Computed values

AuCu4Zn4 in I4/mmm, Hg_Zn defect, substitution level 1/12
functional: HSE06 hybrid DFT
N(E) within ~0.4 eV of EF: 0.240 states/eV per atom

Sc2NO in R-3m, neutral V_Sc defect, 28-atom cell, chemical potentials of the pure elements
functional: r2SCAN meta-GGA
E_form: 2.26 eV

Bi3SeS3 in P2_1/m
functional: GGA-PBEsol
V/N: 28.0 A^3/atom

In2Al5As6Sb in R3m, Si_As defect (site 3 of 6), 16.7% Si doping
functional: GGA-PBEsol
remark: doubtful
total magnetic moment per cell: 0.116 μB
highest spin magnetic moment among all atomic sites: 0.039 μB

BaNi3Ga2 in P-1
functional: SOGGA
remark: doubtful: it includes the strain energy of another functional's geometry
ΔEf: -0.30 eV/atom

RuCoNiAl3 in P4mm, Si_Al defect (next to 6 Al, 4 Co and 4 Ni), substitution level 1/12
functional: r2SCAN meta-GGA
N(E) within ~0.4 eV of EF: 0.366 states/eV per atom
spin polarization around the Fermi energy: 8.87 %
total magnetic moment per cell: 1.808 μB
highest spin magnetic moment among all atomic sites: 0.647 μB

Ca2YCu9 in C2/m, neutral V_Ca defect, cell size N_atoms = 36
functional: EV93
N(E) within ~0.4 eV of EF: 0.461 states/eV per atom

Ba2CuGeSi2 in Fmmm, neutral Cu_Si defect, 24-atom cell, chemical potentials of the pure elements
functional: r2SCAN+SOC
remark: doubtful: it includes the strain energy of another functional's geometry
E_form: 1.46 eV

GaAlBAs3 in Imm2
functional: MACE-MPA-0 (machine-learned potential)
Debye temperature (elastic): 336.7 K

W3Mo in P4/mmm, neutral W vacancy (next to 4 Mo and 4 W), 32-atom cell, W-rich
functional: PET-OMat-S (machine-learned potential)
E_form: 3.19 eV

InGa5Te3Se3 in Cm, atomically thin sheet, thickness of 2 layers
functional: rVV10
remark: doubtful
electron affinity (EA): 4.15 eV

YScO3 in R-3, neutral F_i defect, 40-atom cell, chemical potentials of the pure elements
functional: DFT-LDA
remark: doubtful: it includes the strain energy of another functional's geometry
E_form: -1.24 eV

Hf2MoRu in P4/mmm, neutral Hf_Ru defect, cell size N_atoms = 32
functional: GGA-PBEsol
N(E) within ~0.4 eV of EF: 0.893 states/eV per atom

spinel Ni2GeO4, Cl_O defect, substitution level 1/32
functional: PBEsol+DMFT
largest lasting magnetic moment of any d shell in the paramagnetic regime: 1.876 μB
maximum instantaneous local moment of a d shell: 1.909 μB

MgCN2 in P63/mmc, B substituting for C, 25% B
functional: DFT-LDA
calculated width of the largest electronic gap close to EF: 3.241 eV
calculated occupied-unoccupied gap: 0.000 eV

Ta4Mo in I4/mmm, (001) surface plane, film thickness 8.2 Å
functional: HSEsol
N(E) within ~0.2 eV of EF: 0.720 states/eV per atom

Ba4SrAu in P2_1/m, (110) surface plane, film thickness 10.6 Å
functional: GGA-PBEsol
electron work function: 2.43 eV

Hf2Se, (0001) film, about 12 Å thick, with Zr for the outermost Hf
functional: MS1
N(E) within ~0.2 eV of EF: 1.143 states/eV per atom

melilite-type Sr2CuSi2O7, Li_Cu defect, substitution level 1/4
functional: r2SCAN meta-GGA
lattice parameter a: 8.035 angstrom
length of lattice vector c: 5.109 angstrom
mean dopant–neighbour distance over the 4 closest atoms: 1.963 angstrom
volumetric strain based on volume per atom: -1.017 %

Fe3Pt in P6_3/mmc
functional: HSE06 hybrid DFT
remark: doubtful: the cells may be in different spin or electronic states, so their differences needn't come from the stated change
N(E) within ~0.4 eV of EF: 0.429 states/eV per atom
spin polarization around the Fermi energy: -59.24 %
highest spin magnetic moment among all atomic sites: 3.335 μB
experiment: Fe3Pt (ordered fcc, Pm-3m): ordered moment = 2.7 μB (for Fe)

CaPd2P2 in P2/m
functional: GGA-PBEsol
N(E) within ~0.4 eV of EF: 0.374 states/eV per atom

M-GdNbO4, H_O defect (4-fold site), 12.5% H doping
functional: MGGAC
total magnetic moment per cell: 15 μB
highest spin magnetic moment among all atomic sites: 6.804 μB

2H-WSe2, Lu_W defect, substitution level 1/8
functional: r2SCAN+D3(BJ)
lattice parameter a: 3.365 angstrom
length of lattice vector c: 13.00 angstrom
mean dopant–neighbour distance over the 6 closest atoms: 2.667 angstrom
volumetric strain based on volume per atom: 3.548 %

LaTlI in P-3m1
functional: HSEsol
me*: 0.63 m0

Rb2TeCl4I2 in I4/m
functional: r2SCAN meta-GGA
V/N: 36.3 A^3/atom

brownmillerite-type Ca2Al2O5, Y_Ca defect, substitution level 1/8
functional: r2SCAN+D3(BJ)
ΔE_sub: 0.80 eV

Sr2Ta2O7 in Cmcm, K_Sr defect (12-fold site), substitution level 1/8
functional: r2SCAN+rVV10+SOC
ΔE_sub: 4.95 eV

ScCoPdZn in F-43m, neutral Sc_Zn defect, cell size N_atoms = 32
functional: r2SCAN meta-GGA
N(E) within ~0.4 eV of EF: 0.500 states/eV per atom

Ca2PdH4 in I4/mmm, (100) surface plane, film thickness 3.5 Å
functional: r2SCAN meta-GGA
VBM depth below vacuum: 4.41 eV

In2SbSe in P4/mmm, (110) surface plane, film thickness 5.9 Å
functional: HSE06 hybrid DFT
N(E) within ~0.2 eV of EF: 0.258 states/eV per atom

Ta2Mo2C3 in C2/m, (010) surface plane, film thickness 6.2 Å
functional: GGA-PBEsol
E_surf: 3.59 J/m2

Sb3AsS6 in Pmc2_1, atomically thin sheet, 1 monolayer
functional: vdW-DF2
ΔEf: -0.24 eV/atom